{"compound": "Cu(110) (clean surface)", "system": "reaction [C6H6N]* + MoCl5 → Cl* + [C6H6N]MoCl4* at a full inhibitor layer of aniline (bound by aniline → C6H6N* + ½ H2; 3.7 per nm²), cell footprint 1.08 nm²", "method": "r²SCAN+rVV10", "remark": "an unconfirmed saddle", "Bader charge of the reacting Cu atom at the transition state [e]": 0.33, "Bader charge of the reacting N atom at the transition state [e]": -1.23, "Bader charge of the reacting Mo atom at the transition state [e]": 1.75, "Bader charge of the reacting Cl atom at the transition state [e]": -0.62}